Calculated properties

formula	space group	method	density-of-states mass of the electrons [mₑ]	electron mass in the lightest direction [mₑ]	electron mass in the heaviest direction [mₑ]	electrons' distance to the next band at their edge [eV]	density-of-states mass of the holes [mₑ]	hole mass in the lightest direction [mₑ]
Ca3SnS4	Pm-3m	r2SCAN+rVV10	0.67	0.23	0.23	0.00	0.02	0.02
enargite Cu3AsS4	-	r2SCAN+rVV10	0.16	0.18	0.26	0.31	1.14	0.62